First-principles data

| formula | symmetry | system | method | remark | result |
|---|---|---|---|---|---|
| Ti3B4 | Immm | - | DFT-r2SCAN | - | phonon-limited resistivity at 300 K 13.0 μΩ cm |
| Ti4CdC2P | P-6m2 | - | DFT-r2SCAN | - | density of states within about 0.2 eV of the Fermi level 0.562 states/eV per atom |
| NaCaP | P-62m | - | DFT-r2SCAN | - | hole mass (harmonic mean over directions) 0.533 m_e |
| ScAlN2 | P3m1 | P = 10 GPa | evGW0@r²SCAN | - | theoretical smallest direct gap 3.348 eV |
| Li3POSe3 | Cm | - | DFT-HSE06 | - | volume 19.5 Å³ per atom |
| MgZrTeO6 | P312 | biaxial ε∥ = +3%, (11-20) plane | DFT-HSE06 | without LO-TO splitting | highest zone-center phonon 700 cm⁻¹ |
| Mg2Pb2SnS5 | R3m | under uniaxial strain of -1.2% in the [0001] direction | MACE-MPA-0 (machine-learned potential) | - | lowest optical phonon at the zone centre (negative if imaginary) 30.00 cm⁻¹ |
| Sr2Ca2Mg2Sb2AsP | Cm | - | DFT-r2SCAN | - | volume 28.7 Å³ per atom |
| PbSnSTe | P21/m | - | DFT-HSE06 | - | formation energy -0.39 eV per atom |
| HfNb2Mo | Immm | - | DFT-r2SCAN | - | volume 18.2 Å³ per atom |
| Zr3ZnAl2 | P4/mmm | - | PET-MAD-S 1.6 (machine-learned potential) | - | bulk modulus 105 GPa |
| aluminum(II) oxide | I4/mmm | - | BEEF-vdW | - | theoretical smallest direct gap 3.516 eV |
| Be2CdS2Se | Cmc21 | - | B3PW91 | - | theoretical band gap 3.95 eV |
| WSi5C6 | P3m1 | - | DFT-PBEsol | - | bulk modulus 227 GPa |
| YSi2NbO8 | I-4m2 | - | DFT-PBEsol | - | elastic constant C13 134.2 GPa; elastic constant C33 468.1 GPa; elastic constant C44 89.98 GPa; Poisson's ratio (Hill average) 0.302; longitudinal speed of sound in a polycrystal 8.525 km/s; transverse speed of sound in a polycrystal 4.536 km/s |
| face-centered cubic gold | - | under uniaxial strain of +1.5% in the [001] direction | DFT-r2SCAN | doubtful: the k-mesh, or the interpolation on it, may be too coarse | energy relative to the unstrained cell -0.240 meV/atom; uniaxial stress, positive in tension 0.203 GPa |
| SrZrO2S | P4mm | - | DFT-PBEsol | - | static dielectric constant 14.9 |
| Fe2Ga2S5 | P-3m1 | +2.4% uniaxial strain along [11-20], other dimensions held | r²SCAN+rVV10 | not the ground state | largest spin moment on one atom 3.574 μB; energy relative to the unstrained cell 3.210 meV/atom; uniaxial stress, positive in tension 2.549 GPa |
| YCuZnAl2 | I4mm | - | DFT-PBEsol | - | elastic constant C33 141.9 GPa; elastic constant C44 62.10 GPa; Poisson's ratio (Hill average) 0.268; longitudinal speed of sound in a polycrystal 5.655 km/s; transverse speed of sound in a polycrystal 3.185 km/s; elastic Debye temperature 407.7 K |
| HfSc2B6 | P6/mmm | - | DFT-r2SCAN | - | resistivity from phonons at 300 K (in the basal plane) 8.425 μΩ cm; resistivity from phonons at 300 K (along c) 12.59 μΩ cm; electron-phonon coupling constant λ 0.300; electrons' mean free path at 300 K 14.44 nm |
| MgZr2O5 | Cmcm | - | DFT-HSE06 | - | formation energy -3.37 eV per atom |
| Ir6SiGe | I-42m | - | WC | - | theoretical band gap 0.00 eV |
| Mg2CdTeO6 | R3 | - | DFT-PBEsol | - | lowest optical phonon at the zone centre (negative if imaginary) 108.3 cm⁻¹; mean electronic relative permittivity 4.061; long-wavelength refractive index (mean over directions) 2.015; birefringence (extraordinary less ordinary index) -0.003 |
| TaNbMo6 | P4/mmm | - | DFT-HSE06 | - | bulk modulus 266 GPa |
| VCrIr3Mn3 | P-6m2 | - | DFT-PBEsol | - | elastic constant C33 584.7 GPa; elastic constant C44 161.2 GPa; Poisson's ratio (Hill average) 0.279; longitudinal speed of sound in a polycrystal 6.186 km/s; transverse speed of sound in a polycrystal 3.425 km/s; elastic Debye temperature 492.6 K |
| Hf2TiSe4Te2 | P3m1 | - | DFT-PBEsol | - | density of states within about 0.2 eV of the Fermi level 0.263 states/eV per atom |
| Au2Ga2Te3Se | C2 | biaxial ε∥ = -3.6%, (001) plane | DFT-HSE06 | - | theoretical smallest direct gap 0.329 eV |
| Au3InSnBi | R3 | - | DFT-r2SCAN | - | lowest optical phonon at the zone centre (negative if imaginary) 35.31 cm⁻¹ |
| Ta2Se3 | P21/m | biaxial ε∥ = -2.4%, (100) plane | DFT-PBEsol | without LO-TO splitting | highest zone-center phonon 293 cm⁻¹ |
| Mg2Zn3Te5 | I-4m2 | under uniaxial strain of +0.75% in the [110] direction | HSE12s | - | theoretical smallest direct gap 2.513 eV |
| YBiOS2 | Ima2 | - | DFT (LDA) | doubtful: it includes the strain energy of another functional's geometry | formation energy -1.82 eV per atom |
| Sc2SeS | R3m | - | DFT (LDA) | - | formation energy -1.99 eV per atom |